Calculated properties

Task: estimate the HSE06 result for intermetallic TaNb2Al9 (Fmmm).
Answer: computed energy band gap 0.00 eV

Q: What does rVV10 give for ZrSHCl (R3m) (uniaxial [1-100] strain of -2.4%)?
A: The V/N is 17.1 Å^3/atom.

Q: What does SevenNet-0 (machine-learned potential) give for intermetallic Au2AgCu (Immm)?
A: The lowest optical-branch frequency at the BZ center (negative for an imaginary mode) is 59.78 cm^-1.

Task: estimate the PBEsol result for Sc3TaO7 (scandium tantalum oxide) (C2221).
Answer: enthalpy of formation -3.34 eV/atom

Q: What does PET-OMat-S (machine-learned potential) give for Sr3Ca5N4Se (Cm)?
A: The V/N is 24.6 Å^3/atom.

Task: estimate the r2SCAN result for tetragonal KN3 (uniaxial [100] strain of -3%).
Answer: energy relative to the unstrained structure 1.972 meV/atom and tension-positive uniaxial stress -1.287 GPa

Task: estimate the PBEsol result for MgLu2GeO6 (R-3).
Answer: hole effective mass (harmonic mean over directions) 1.972 m_0, GH 73.38 GPa, VRH Young's modulus 184.5 GPa, C11 289.9 GPa and C12 120.0 GPa

Q: What does MACE-MPA-0+D3(BJ) (machine-learned potential) give for BaOCl (C2/m)?
A: The V/N is 24.5 Å^3/atom.

Task: estimate the PBEsol result for Cs2KSc3Te6 (cesium potassium scandium telluride) (C2/m).
Answer: transverse elastic wave velocity in the polycrystal 1.934 km/s and Debye temperature ΘD from the average sound velocity 198.3 K

Task: estimate the PET-MAD-S 1.6 (machine-learned potential) result for Pb5SSe2Te2 (R3m) (remark: without LO-TO splitting).
Answer: ω_max(Γ) 207 cm^-1

Task: estimate the r2SCAN result for BaMg2P2 (barium magnesium phosphide) (Fddd).
Answer: computed minimum direct energy gap 1.349 eV

Q: What does r2SCAN give for TiGe3C4 (P3m1)?
A: The V/N is 12.3 Å^3/atom.

Task: estimate the HSE06 result for Mg5CdO6 (magnesium cadmium oxide) (P4/mmm).
Answer: computed minimum direct energy gap 4.587 eV

Q: What does r²SCAN+SOC give for BeCd2ZnTe4 (beryllium cadmium zinc telluride) (R3m)?
A: The me* is 0.12 m_0.

Task: estimate the PBEsol result for intermetallic TaRuAl (I4mm) (in the unit cell of MoRuAl).
Answer: basal-plane ρλ 11.12 10⁻¹⁶ Ω m² and ρλ product along [001] 13.86 10⁻¹⁶ Ω m²

Task: estimate the PBEsol+DMFT result for intermetallic FePb2 (I4/mcm).
Answer: computed energy band gap 0.00 eV